DFT results

When the reaction [C2H3O2]* + Ru(EtCp)(NC4H4) → EtCp* + [C2H3O2]Ru(NC4H4) (Ru(EtCp)(NC4H4) = (ethylcyclopentadienyl)(pyrrolyl)ruthenium) at a full inhibitor layer of acetic acid (bound by AcOH + OH* → C2H3O2* + H2O; 0.7 per nm²) on amorphous SiO2 with a methylated surface, used as a model of SiOCH, having 2.8 Si-CH3 and 1.4 OH per square nanometer (A = 1.45 nm², P = 10 Pa) is calculated with transition-state theory on optB88-vdW//r2SCAN+rVV10 (remark: not checked against measurements; a higher saddle may lie on the way; from a constrained structure, not a true saddle; one patch of a glass that a learned potential made; the by-product is still bonded; the constraint may raise the top; the slab may have a lower form; with estimated vibrations), the log10 of the net turnover frequency in s⁻¹ at 150 °C, neglecting competing reactions is -36.5, the log10 of the net turnover frequency in s⁻¹ at 250 °C, neglecting competing reactions is -29.9 and the log10 of the net turnover frequency in s⁻¹ at 350 °C, neglecting competing reactions is -25.5. When the reaction SiH3Me → SiH2Me* + H* (SiH3Me = methylsilane) on a-HfO2 with a surface OH coverage of 6.7 per nm² (A = 1.19 nm², P = 10 Pa) is calculated with transition-state theory on ωB97M-V//r2SCAN+rVV10 (remark: r2SCAN+rVV10 missed its lab check on sticking probabilities; one patch of a glass that a learned potential made; the product can fall back, so it assumes a further step that takes 1 s; the product is barely a minimum; with estimated vibrations), the log10 of the net turnover frequency in s⁻¹ at 150 °C, neglecting competing reactions is -15.3, the log10 of the net turnover frequency in s⁻¹ at 250 °C, neglecting competing reactions is -15.0, the log10 of the net turnover frequency in s⁻¹ at 350 °C, neglecting competing reactions is -14.8 and the log10 of the net turnover frequency in s⁻¹ at 450 °C, neglecting competing reactions is -14.6. When the reaction BuPO3H2 → O2P(OH)Bu* + H* (by O-H scission; BuPO3H2 = butylphosphonic acid) on amorphous TiO2 with 4.1 OH per nm² (1.46 nm² cell, gas at 10 Pa) is calculated with transition-state theory on ωB97M-V//r2SCAN+rVV10 (remark: r2SCAN+rVV10 missed its lab check on sticking probabilities; one patch of a glass that a learned potential made; the product can fall back, so it assumes a further step that takes 1 s), the log10 of the net turnover frequency in s⁻¹ at 150 °C, neglecting competing reactions is 2.2, the log10 of the net turnover frequency in s⁻¹ at 250 °C, neglecting competing reactions is 1.8, the log10 of the net turnover frequency in s⁻¹ at 350 °C, neglecting competing reactions is 1.4 and the log10 of the net turnover frequency in s⁻¹ at 450 °C, neglecting competing reactions is -0.8. We ran transition-state theory on optB88-vdW//r2SCAN+rVV10 on the reaction nPrCOOH → C4H7O2* + H* (by C-H scission; nPrCOOH = butanoic acid) on bare (110) face of molybdenum (A = 1.12 nm², P = 10 Pa) (remark: r2SCAN+rVV10 missed its lab check on sticking probabilities; assumes that the H is carried off; with estimated vibrations) and found that its log10 of the net turnover frequency in s⁻¹ at 150 °C, neglecting competing reactions is 4.4, its log10 of the net turnover frequency in s⁻¹ at 250 °C, neglecting competing reactions is 4.4, its log10 of the net turnover frequency in s⁻¹ at 350 °C, neglecting competing reactions is 4.4 and its log10 of the net turnover frequency in s⁻¹ at 450 °C, neglecting competing reactions is 4.3. When the reaction [C5H7O2]* + Mo(CO)6 → [C5H7O2]Mo(CO)5* + CO at a full inhibitor layer of acetylacetone (enol) (bound by Hacac + OH* → C5H7O2* + H2O; 3.6 per nm²) on a-Al2O3 with a surface OH coverage of 7.2 per nm² (A = 1.11 nm², P = 10 Pa) is calculated with transition-state theory on HSE06-D3(BJ)//r2SCAN+rVV10 (remark: not checked against measurements; one patch of a glass that a learned potential made; the slab has a lower form; with estimated vibrations), the log10 of the net turnover frequency in s⁻¹ at 150 °C, neglecting competing reactions is -9.9, the log10 of the net turnover frequency in s⁻¹ at 250 °C, neglecting competing reactions is -7.9 and the log10 of the net turnover frequency in s⁻¹ at 350 °C, neglecting competing reactions is -6.6. When the reaction CoCp(CO)2 → Co(C5H5)(CO)* + CO (CoCp(CO)2 = dicarbonyl(cyclopentadienyl)cobalt) on amorphous Si3N4 with surface densities of 4.3 NH2 and 4.3 NH per nm² (A = 1.16 nm², P = 10 Pa) is calculated with transition-state theory on rev-vdW-DF2//r2SCAN+rVV10 (remark: this method missed its lab check on sticking probabilities; a spin crossing wasn't calculated; its edge-sharing tetrahedra may be unusually reactive; its electronic state is in doubt; one patch of a glass that a learned potential made; the slab has a lower form; with estimated vibrations), the log10 of the net turnover frequency in s⁻¹ at 150 °C, neglecting competing reactions is -13.5, the log10 of the net turnover frequency in s⁻¹ at 250 °C, neglecting competing reactions is -11.3, the log10 of the net turnover frequency in s⁻¹ at 350 °C, neglecting competing reactions is -9.8 and the log10 of the net turnover frequency in s⁻¹ at 450 °C, neglecting competing reactions is -8.7. When the reaction MoCl5 → MoCl4* + Cl* at a full inhibitor layer of acetylacetone (enol) (bound by Hacac + OH* → C5H7O2* + H2O; 3.0 per nm²), less one molecule per cell, on hydroxylated monoclinic ZrO2(-111), with 4.5 bridging OH per nm² (1.33 nm² cell, gas at 10 Pa) is calculated with transition-state theory on HSE06-D3(BJ)//r2SCAN+rVV10 (remark: not checked against measurements; an unconfirmed saddle; the product can fall back, so it assumes a further step that takes 1 s; the reference layer relaxed to a lower form; with estimated vibrations), the log10 of the net turnover frequency in s⁻¹ at 250 °C, neglecting competing reactions is 4.1, the log10 of the net turnover frequency in s⁻¹ at 400 °C, neglecting competing reactions is 3.9 and the log10 of the net turnover frequency in s⁻¹ at 550 °C, neglecting competing reactions is 1.0. We ran transition-state theory on rev-vdW-DF2//r2SCAN+rVV10 on the reaction O-H* + Ru(tmm)(CO)3 → O-Ru(CO)3(tmm·H)* (Ru(tmm)(CO)3 = tricarbonyl(trimethylenemethane)ruthenium) at a full inhibitor layer of trimethoxy(propyl)silane (bound by Si(nPr)(OMe)3 + H* → SiC5H13O2* + CH4O; 2.0 per nm²), less one molecule per cell, on amorphous WO3 with an OH density of 4.1 nm⁻², as a model of native W oxide (A = 1.46 nm², P = 10 Pa) (remark: not checked against measurements; an unconfirmed saddle; one patch of a glass that a learned potential made; the product can fall back, so it assumes a further step that takes 1 s; with estimated vibrations) and found that its log10 of the net turnover frequency in s⁻¹ at 150 °C, neglecting competing reactions is -11.1, its log10 of the net turnover frequency in s⁻¹ at 250 °C, neglecting competing reactions is -11.7 and its log10 of the net turnover frequency in s⁻¹ at 350 °C, neglecting competing reactions is -12.0. We ran transition-state theory on rev-vdW-DF2//r2SCAN+rVV10 on the reaction BuSH → SBu* + H* (by S-H scission; BuSH = butanethiol) on bare (0001) face of cobalt (A = 0.84 nm², P = 10 Pa) (remark: this method missed its lab check on sticking probabilities) and found that its log10 of the net turnover frequency in s⁻¹ at 150 °C, neglecting competing reactions is 4.4, its log10 of the net turnover frequency in s⁻¹ at 250 °C, neglecting competing reactions is 4.4, its log10 of the net turnover frequency in s⁻¹ at 350 °C, neglecting competing reactions is 4.3 and its log10 of the net turnover frequency in s⁻¹ at 450 °C, neglecting competing reactions is 4.3. When the reaction [C4H9S]* + Ru(tmm)(CO)3 → [C4H9S]Ru(tmm)(CO)2* + CO (Ru(tmm)(CO)3 = tricarbonyl(trimethylenemethane)ruthenium) at a full inhibitor layer of butanethiol (bound by BuSH → C4H9S* + ½ H2; 5.4 per nm²) on bare (111) face of platinum (A = 1.67 nm², P = 10 Pa) is calculated with transition-state theory on r2SCAN+rVV10 (remark: not checked against measurements; from a constrained structure, not a true saddle; the final products' energy is unknown; with estimated vibrations), the log10 of the net turnover frequency in s⁻¹ at 150 °C, neglecting competing reactions is -56.3, the log10 of the net turnover frequency in s⁻¹ at 250 °C, neglecting competing reactions is -45.9 and the log10 of the net turnover frequency in s⁻¹ at 350 °C, neglecting competing reactions is -38.8. We ran transition-state theory on r2SCAN+rVV10 on the reaction RuCp2 → C10H9Ru* + H* (by C-H scission; RuCp2 = bis(cyclopentadienyl)ruthenium) at a full inhibitor layer of acetylacetone (enol) (bound by Hacac → C5H7O2* + ½ H2; 2.5 per nm²), less one molecule per cell, on bare Ru(0001) (1.57 nm² cell, gas at 10 Pa) (remark: not checked against measurements; assumes that the H is carried off; with estimated vibrations) and found that its log10 of the net turnover frequency in s⁻¹ at 150 °C, neglecting competing reactions is 4.2, its log10 of the net turnover frequency in s⁻¹ at 250 °C, neglecting competing reactions is 4.2 and its log10 of the net turnover frequency in s⁻¹ at 350 °C, neglecting competing reactions is 4.1. We ran transition-state theory on optB88-vdW//r2SCAN+rVV10 on the reaction RuO4 → RuO3* + O* at a full inhibitor layer of HCOOH (bound by HCOOH → CHO2* + ½ H2; 5.6 per nm²), less one molecule per cell, on bare TiN(100) slab (A = 1.78 nm², P = 10 Pa) (remark: not checked against measurements; the product can fall back, so it assumes a further step that takes 1 s; with estimated vibrations) and found that its log10 of the net turnover frequency in s⁻¹ at 150 °C, neglecting competing reactions is -4.5, its log10 of the net turnover frequency in s⁻¹ at 250 °C, neglecting competing reactions is -3.5 and its log10 of the net turnover frequency in s⁻¹ at 350 °C, neglecting competing reactions is -2.8. When the reaction Hf(NEtMe)4 → C12H31HfN4* + H* (by C-H scission; Hf(NEtMe)4 = tetrakis(ethylmethylamido)hafnium) at a full inhibitor layer of acetic acid (bound by AcOH → C2H3O2* + ½ H2; 7.4 per nm²), less one molecule per cell, on bare (110) face of tungsten (A = 1.48 nm², P = 10 Pa) is calculated with transition-state theory on r2SCAN+rVV10 (remark: not checked against measurements; an unconfirmed saddle; assumes that the H is carried off; with estimated vibrations), the log10 of the net turnover frequency in s⁻¹ at 150 °C, neglecting competing reactions is -20.5, the log10 of the net turnover frequency in s⁻¹ at 250 °C, neglecting competing reactions is -18.0 and the log10 of the net turnover frequency in s⁻¹ at 350 °C, neglecting competing reactions is -16.3. When the reaction O-H* + Ru(tmm)(CO)3 → O-Ru(CO)3(tmm·H)* (Ru(tmm)(CO)3 = tricarbonyl(trimethylenemethane)ruthenium) at a full inhibitor layer of bis(dimethylamino)dimethylsilane (bound by SiMe2(NMe2)2 + H* → SiC4H12N* + C2H7N; 1.4 per nm²), less one molecule per cell, on model native oxide of Cu: Cu2O(100), bridging OH coverage 5.6 per nm² (A = 1.43 nm², P = 10 Pa) is calculated with transition-state theory on rev-vdW-DF2//r2SCAN+rVV10 (remark: not checked against measurements; the product can fall back, so it assumes a further step that takes 1 s; with estimated vibrations), the log10 of the net turnover frequency in s⁻¹ at 150 °C, neglecting competing reactions is -11.6, the log10 of the net turnover frequency in s⁻¹ at 250 °C, neglecting competing reactions is -12.1 and the log10 of the net turnover frequency in s⁻¹ at 350 °C, neglecting competing reactions is -12.3. We ran transition-state theory on rev-vdW-DF2//r2SCAN+rVV10 on the reaction HfCp2Me2 → Hf(C5H5)2Me* + Me* (HfCp2Me2 = bis(cyclopentadienyl)dimethylhafnium) on amorphous Ta2O5 with 4.7 OH per nm² (1.27 nm² cell, gas at 10 Pa) (remark: this method missed its lab check on sticking probabilities; one patch of a glass that a learned potential made; the product can fall back, so it assumes a further step that takes 1 s; the slab has a lower form; with estimated vibrations) and found that its log10 of the net turnover frequency in s⁻¹ at 150 °C, neglecting competing reactions is 0.0, its log10 of the net turnover frequency in s⁻¹ at 250 °C, neglecting competing reactions is -3.0, its log10 of the net turnover frequency in s⁻¹ at 350 °C, neglecting competing reactions is -5.0 and its log10 of the net turnover frequency in s⁻¹ at 450 °C, neglecting competing reactions is -6.4. We ran transition-state theory on optB88-vdW//r2SCAN+rVV10 on the reaction O-H* + SiMe3(NMe2) → O-SiMe3* + HNMe2 (SiMe3(NMe2) = (dimethylamino)trimethylsilane) on OH-terminated wz-CoO(0001), 5.7 bridge-bonded OH per nm², a model for cobalt's native oxide (A = 1.40 nm², P = 10 Pa) (remark: r2SCAN+rVV10 missed its lab check on sticking probabilities; a lower path may exist; the saddle may be that of another motion; this method nearly closes the oxide's gap; with estimated vibrations) and found that its log10 of the net turnover frequency in s⁻¹ at 150 °C, neglecting competing reactions is -2.1, its log10 of the net turnover frequency in s⁻¹ at 250 °C, neglecting competing reactions is -2.2, its log10 of the net turnover frequency in s⁻¹ at 350 °C, neglecting competing reactions is -2.2 and its log10 of the net turnover frequency in s⁻¹ at 450 °C, neglecting competing reactions is -2.2. When the reaction Hf(NMe2)4 → C8H23HfN4* + H* (by C-H scission; Hf(NMe2)4 = tetrakis(dimethylamido)hafnium) at a full inhibitor layer of butanal (bound by butanal → C4H7O* + H*; 3.8 per nm²) on bare (001) face of TiSi2 in the C54 structure (Strukturbericht notation) (A = 1.57 nm², P = 10 Pa) is calculated with transition-state theory on rev-vdW-DF2//r2SCAN+rVV10 (remark: not checked against measurements; a product has no bond to the surface, and might desorb; an unconfirmed saddle; assumes that the H is carried off; the inhibitors move aside, over an unknown barrier; the slab has a lower form; with estimated vibrations), the log10 of the net turnover frequency in s⁻¹ at 150 °C, neglecting competing reactions is -9.5, the log10 of the net turnover frequency in s⁻¹ at 250 °C, neglecting competing reactions is -9.1 and the log10 of the net turnover frequency in s⁻¹ at 350 °C, neglecting competing reactions is -8.7. When the reaction Hf(OiPr)4 → C12H27HfO4* + H* (by C-H scission; Hf(OiPr)4 = tetraisopropoxohafnium) at a full inhibitor layer of aniline (bound by aniline → C6H6N* + ½ H2; 5.4 per nm²), less one molecule per cell, on bare (111) face of copper (A = 1.48 nm², P = 10 Pa) is calculated with transition-state theory on optB88-vdW//r2SCAN+rVV10 (remark: not checked against measurements; assumes that the H is carried off; with estimated vibrations), the log10 of the net turnover frequency in s⁻¹ at 150 °C, neglecting competing reactions is -12.7, the log10 of the net turnover frequency in s⁻¹ at 250 °C, neglecting competing reactions is -11.1 and the log10 of the net turnover frequency in s⁻¹ at 350 °C, neglecting competing reactions is -9.9. We ran transition-state theory on optB88-vdW//r2SCAN+rVV10 on the reaction Ru(chd)(CO)3 → Ru(chd)(CO)2* + CO (Ru(chd)(CO)3 = tricarbonyl(1,3-cyclohexadiene)ruthenium) on model native oxide of Mo: a-MoO3, 4.1 OH nm⁻² (A = 1.46 nm², P = 10 Pa) (remark: r2SCAN+rVV10 missed its lab check on sticking probabilities; an electron probably moves on adsorption; from a constrained structure, not a true saddle; one patch of a glass that a learned potential made; with estimated vibrations) and found that its log10 of the net turnover frequency in s⁻¹ at 150 °C, neglecting competing reactions is 1.1, its log10 of the net turnover frequency in s⁻¹ at 250 °C, neglecting competing reactions is 0.6, its log10 of the net turnover frequency in s⁻¹ at 350 °C, neglecting competing reactions is 0.3 and its log10 of the net turnover frequency in s⁻¹ at 450 °C, neglecting competing reactions is 0.0. We ran transition-state theory on r2SCAN+rVV10 on the reaction O-H* + SiMe3(NMe2) → O-SiMe3* + HNMe2 (SiMe3(NMe2) = (dimethylamino)trimethylsilane) on GaN(0001) with 3/4 ML OH and 1/4 ML H2O on the top-layer Ga atoms (A = 1.05 nm², P = 10 Pa) (remark: this method missed its lab check on sticking probabilities; the polar slab has an unscreened field; the saddle may be that of another motion; the slab has a lower form; with estimated vibrations) and found that its log10 of the net turnover frequency in s⁻¹ at 150 °C, neglecting competing reactions is -14.1, its log10 of the net turnover frequency in s⁻¹ at 250 °C, neglecting competing reactions is -12.3, its log10 of the net turnover frequency in s⁻¹ at 350 °C, neglecting competing reactions is -11.1 and its log10 of the net turnover frequency in s⁻¹ at 450 °C, neglecting competing reactions is -10.3.